TiMoS3Se [P3m1], +0.75% uniaxial strain along [11-20] by GFN1-xTB (tight binding) (remark: doubtful: it relaxed to a cell whose proportions differ from the given one's by over 8%) -> average DOS within approximately ±0.2 eV of the Fermi level 0.689 states/eV per atom, strain energy 0.386 meV/atom, stress along the uniaxial loading direction (positive for tension) 0.868 GPa
Rh3Al [#221], lattice fixed to that of Rh3Ga by DFT-LDA -> average DOS within approximately ±0.2 eV of the Fermi level 0.944 states/eV per atom, mean Fermi speed 3.304 10⁵ m/s